{"compound": "additional molybdenum atom in the amorphous TeO2 matrix", "system": "charge +6, Fermi level at mid-gap, mean over cells' lowest sites", "method": "DFT (r2SCAN)", "remark": "not checked against measurements; a learned potential made the glass", "solution energy (against bulk Mo) [eV]": -0.31, "solution energy (against a free Mo atom) [eV]": -5.92}
{"compound": "additional iridium atom in the amorphous GeS2 matrix", "system": "charge -1, Fermi level at mid-gap, mean over cells' lowest sites", "method": "PBEsol on r²SCAN geometries", "remark": "not checked against measurements; a learned potential made the glass; the guest binds to a flaw of the glass in some cells", "solution energy (against bulk Ir) [eV]": -0.43, "solution energy (against a free Ir atom) [eV]": -8.80}
{"compound": "Ga2O3 in the amorphous state", "system": "one Kr atom, at one cell's lowest site, centred 0.7 Å from the nearest atom of the undisturbed glass, closest contact Kr to O 2.74 Å", "method": "r²SCAN on r²SCAN+rVV10 geometries", "remark": "not checked against measurements; a learned potential made the glass; bonds of the glass change", "solution energy (from the free gas, negative if bound) [eV]": 1.98}
{"compound": "CoSi2", "space_group": "Fm-3m, No. 225", "system": "rhenium incorporated on the silicon sublattice, rich limits set by the pure elements or spontaneous vacancies, ignoring other compounds", "method": "DFT (r2SCAN)", "remark": "not checked against measurements", "solution energy (Co-rich, Re from bulk Re) [eV]": 0.12, "solution energy (Si-rich, Re from bulk Re) [eV]": 0.73}
{"compound": "amorphous GeSe2", "system": "one Kr atom, at one cell's lowest site, centred 3.64 Å from the nearest atom of the undisturbed glass, closest contact Kr to Se 3.75 Å", "method": "r²SCAN on r²SCAN+rVV10 geometries", "remark": "not checked against measurements; a learned potential made the glass", "solution energy (from the free gas, negative if bound) [eV]": -0.04}
{"compound": "AlOs", "space_group": "Pm-3m, No. 221", "system": "lithium incorporated on the osmium sublattice", "method": "optB86b-vdW on r²SCAN geometries", "remark": "not checked against measurements", "solution energy (against bulk Li and bulk Os) [eV]": 0.34}
{"compound": "AlTi2C", "space_group": "P6_3/mmc, No. 194", "system": "scandium incorporated on the aluminum sublattice", "method": "PBEsol on r²SCAN geometries", "remark": "not checked against measurements", "solution energy (against bulk Sc and bulk Al) [eV]": 1.11}
{"compound": "Y2O3 in the amorphous state", "system": "one N2 molecule, at one cell's lowest site, centred 1.04 Å from the nearest atom of the undisturbed glass, closest contact N to Y 2.46 Å", "method": "rev-vdW-DF2 on r²SCAN+rVV10 geometries", "remark": "not checked against measurements; a learned potential made the glass; bonds of the glass change", "solution energy (from the free gas, negative if bound) [eV]": 0.34}
{"compound": "IrSi", "space_group": "Pnma, No. 62", "system": "platinum incorporated on the iridium sublattice", "method": "PBEsol on r²SCAN geometries", "remark": "not checked against measurements", "solution energy (against bulk Pt and bulk Ir) [eV]": -0.30}
{"compound": "additional lithium atom in the amorphous Ti42Si8N50 matrix", "system": "relaxed from the largest voids, mean over sites", "method": "DFT (r2SCAN)", "remark": "not checked against measurements; a learned potential made the glass; the glass settled further at some sites", "solution energy (against bulk Li) [eV]": -1.03}
{"compound": "OSG network (SiCOH) of composition Si22C22O33H66 with as many CH3 groups as silicon atoms", "system": "one NO molecule, at one cell's lowest site, centred 2.64 Å from the nearest atom of the undisturbed glass, closest contact N to H 2.49 Å", "method": "r²SCAN+rVV10", "remark": "not checked against measurements; the glass is a bond-switching model; the search can miss sites where the gas takes an electron or reacts", "solution energy (from the free gas, negative if bound) [eV]": -0.27, "zero-point correction to the solution energy [eV]": 0.02}
{"compound": "Al2Pt", "space_group": "Fm-3m, No. 225", "system": "indium incorporated on the platinum sublattice", "method": "RPBE on r²SCAN geometries", "remark": "not checked against measurements", "solution energy (against bulk In and bulk Pt) [eV]": 3.20}